MnPdO4 (space group P2_1/c, #14) was studied in HSE06, where its calculated smallest valence-to-conduction band gap at the same k-point equals 1.614 eV and its largest single-site spin moment (m_max) equals 2.873 μ_B.
Within TASK, Mg2Hg3Te5 (space group I-4m2) (+0.8% biaxial strain in the (001) plane) is found to have a calculated smallest valence-to-conduction band gap at the same k-point of 1.056 eV.